{"compound": "GeSi5", "space_group": "P-6m2", "system": "Ga substituting for Si (site 2 of 5), 1 in 40", "method": "WC", "remark": "doubtful: it includes the strain energy of another functional's geometry", "energy of substitution [eV]": 0.3}
{"compound": "Mg7CuO8", "space_group": "P4/mmm, No. 123", "system": "Mg(Cu)⁰, 64-atom cell, from the pure elements", "method": "r2SCAN", "energy of formation [eV]": -4.5}
{"compound": "tetragonal molybdenum digermanide", "system": "Nb(Ge), 1 in 18", "method": "r2SCAN", "energy of substitution [eV]": 1.2}
{"compound": "Ag2GeSbS4", "space_group": "Pmn21, No. 31", "system": "N(S) (site 2 of 3), 1 in 16", "method": "r2SCAN+SOC", "remark": "doubtful: the cells may differ in a second way, such as a distortion that only some of them made, so their differences needn't come from the stated change", "density of electronic states g(E) within roughly 0.4 eV on either side of the Fermi level [states/eV per atom]": 0.127}
{"compound": "Pb2Sn2SeTe3", "space_group": "C2/m", "system": "(100) surface, 7.3 Å film", "method": "PBEsol", "calculated electronic band gap [eV]": 0.0}
{"compound": "TiTe (titanium(II) telluride)", "space_group": "I41md, No. 109", "system": "N(i)⁰, 36-atom cell, Ti-rich", "method": "PBEsol", "energy of formation [eV]": -0.2}
{"compound": "ZrNiGe", "space_group": "Pnma, No. 62", "system": "(1 0 0) slab, 6.5 Å film", "method": "r2SCAN", "work function φ [eV]": 4.4}
{"compound": "LaCrAs2", "space_group": "R-3m, No. 166", "system": "(11-20) slab, 4.0 Å film", "method": "PBEsol", "surface energy σ [J/m²]": 1.1}